Simulation summary

According to PBEsol, NbO2(ClO2) (P21) has a D_calc of 3.62 g/cm³.

According to r2SCAN, GaRhO3 (R3m) has a D_calc of 7.02 g/cm³, a formation energy ΔEcp relative to the most competing phases of 2 meV atom⁻¹ and a cohesive energy (E_coh) of 4.85 eV/atom.

At the r2SCAN level, NbFeB (P-62m) shows a D_calc of 7.94 g/cm³, a formation energy ΔEcp relative to the most competing phases of 62 meV atom⁻¹, a cohesive energy (E_coh) of 6.27 eV/atom and a density of states at the Fermi energy of 0.40 per eV per atom.

At the r2SCAN+rVV10 level, NbOSBr (C2/m) shows a D_calc of 4.31 g/cm³ and a cohesive energy (E_coh) of 5.18 eV/atom.

At the r2SCAN level, PbHfO3 (Pbam) shows a D_calc of 10.22 g/cm³ and a cohesive energy (E_coh) of 6.30 eV/atom.

According to r2SCAN, PaCoRuSi2 (I-4m2) has a D_calc of 9.61 g/cm³, a formation energy ΔEcp relative to the most competing phases of 40 meV atom⁻¹, a cohesive energy (E_coh) of 6.11 eV/atom and a density of states at the Fermi energy of 0.66 per eV per atom.

At the r2SCAN level, Rb3BaHTe2 (I4mm) shows a D_calc of 4.06 g/cm³, a formation energy ΔEcp relative to the most competing phases of 33 meV atom⁻¹ and a cohesive energy (E_coh) of 2.78 eV/atom.

According to r2SCAN, LaBiSe (I4/mmm) has a D_calc of 7.92 g/cm³, a cohesive energy (E_coh) of 4.56 eV/atom and a density of states at the Fermi energy of 0.085 per eV per atom.

At the r2SCAN+rVV10 level, SrAu2Al (P6_3/mmc) shows a D_calc of 9.09 g/cm³, a formation energy ΔEcp relative to the most competing phases of 45 meV atom⁻¹, a cohesive energy (E_coh) of 3.99 eV/atom and a density of states at the Fermi energy of 0.43 per eV per atom.

According to r2SCAN+rVV10, SnGeTe2 (Cm) has a D_calc of 6.27 g/cm³, a formation energy ΔEcp relative to the most competing phases of 18 meV atom⁻¹ and a cohesive energy (E_coh) of 3.29 eV/atom.

When MgTe (phase not stated) is measured, the cohesive energy is 132 kcal/mol (four-coordinate structure). When MgTe (wurtzite, P63mc) is measured, the density is 3.85 g/cm³. At the r2SCAN level, zinc-blende MgTe shows a D_calc of 3.73 g/cm³, a formation energy ΔEcp relative to the most competing phases of -524 meV atom⁻¹ and a cohesive energy (E_coh) of 3.05 eV/atom.

At the r2SCAN level, Lu2IrPt (P4/mmm) shows a D_calc of 15.99 g/cm³, a formation energy ΔEcp relative to the most competing phases of 23 meV atom⁻¹, a cohesive energy (E_coh) of 6.54 eV/atom and a density of states at the Fermi energy of 0.46 per eV per atom.

According to r2SCAN, PtZnSi (F-43m) has a D_calc of 9.80 g/cm³, a formation energy ΔEcp relative to the most competing phases of 58 meV atom⁻¹, a cohesive energy (E_coh) of 4.41 eV/atom and a density of states at the Fermi energy of 0.37 per eV per atom.

According to r2SCAN, CoSCl8 (P1) has a D_calc of 2.42 g/cm³, a formation energy ΔEcp relative to the most competing phases of 47 meV atom⁻¹ and a cohesive energy (E_coh) of 2.25 eV/atom.

Experiment gives CaHCl (P4/nmm) a density of 2.45 g/cm³ (PbClF type, 298 K). At the rev-vdW-DF2 level, PbFCl-type CaHCl (P4/nmm) shows a D_calc of 2.59 g/cm³ and a formation energy ΔEcp relative to the most competing phases of -39 meV atom⁻¹.

At the r2SCAN level, Sc2Re3Si4 (P2_1/c) shows a D_calc of 9.36 g/cm³, a formation energy ΔEcp relative to the most competing phases of 10 meV atom⁻¹, a cohesive energy (E_coh) of 6.14 eV/atom and a density of states at the Fermi energy of 0.47 per eV per atom.